Calculated properties

Crystal & Symmetry & Case & Method & Remark & Isotropic part of the ¹³⁹La hyperfine tensor [MHz] & b(¹³⁹La) (A∥ = a_iso + 2b) [MHz] \\
\hline
hexagonal La₂O₃ & P3̄m1, trigonal & aluminum incorporated on the lanthanum sublattice (AlLa), charge -1, spin 1/2, about Cs symmetry, nucleus: La with 7 O at 2.35 to 2.70 Å, 6.81 Å from the atom with the most spin & r²SCAN on HSE06 geometries & hardly checked against measurements for such a metal; the cell is far too small for this state; the orbital term is left out, and may be large; the isotropic part lacks core polarization & 13.0 & -0.31 \\